Computed values

Within DFT-PBEsol, Hg2MgS5Zn2 (I-4m2) (remark: without LO-TO splitting) is found to have a highest phonon wavenumber at q = 0 (without LO–TO splitting) of 376 cm⁻¹.
Within DFT-HSE06, ThCr2Si2-type Co2Si2Sr (remark: without LO-TO splitting) is found to have a highest phonon wavenumber at q = 0 (without LO–TO splitting) of 407 cm⁻¹.
Within PBEsol+D3(BJ), InAuI2 (C2/m) (remark: without LO-TO splitting) is found to have a highest phonon wavenumber at q = 0 (without LO–TO splitting) of 192 cm⁻¹.
Within DFT-r2SCAN, GaO3Sb (Pcca) (remark: without LO-TO splitting) is found to have a highest phonon wavenumber at q = 0 (without LO–TO splitting) of 806 cm⁻¹.
Cs4SSe (P4/mmm) was studied in DFT-PBEsol (remark: without LO-TO splitting), where its highest phonon wavenumber at q = 0 (without LO–TO splitting) equals 152 cm⁻¹.
Within DFT-PBEsol, CsH2K4RbTe2 (I4/mmm) (-3% strain applied along the [110] axis) (remark: without LO-TO splitting) is found to have a highest phonon wavenumber at q = 0 (without LO–TO splitting) of 850 cm⁻¹.
Within DFT-r2SCAN, Mg2LaHgP3 (P63/mmc) (+1.2% uniaxial strain along [11-20]) (remark: without LO-TO splitting) is found to have a highest phonon wavenumber at q = 0 (without LO–TO splitting) of 380 cm⁻¹.
MoSi2-type Ti2Pd (I4/mmm) (+1.5% biaxial strain in the (110) plane, other dimensions held) was studied in DFT-r2SCAN (remark: without LO-TO splitting), where its highest phonon wavenumber at q = 0 (without LO–TO splitting) equals 306 cm⁻¹.